First-principles data

Within r2SCAN+rVV10, Ta(NMe2)5 adsorbed on TiN(111), with a full layer of O in the places of the next N (coverage 0.68 per nm², intact) (remark: partly dissociated, with a bond stretched by over 18%; an idealized termination; a bond of the surface opens) is found to have a shortest interfacial N-Ti bond, adsorbate N to substrate Ti of 2.03 Å, a largest change in Ta-N bond length on adsorption of 0.377 Å, a largest change in C-N bond length on adsorption of 0.039 Å and a largest change in C-H bond length on adsorption of -0.011 Å.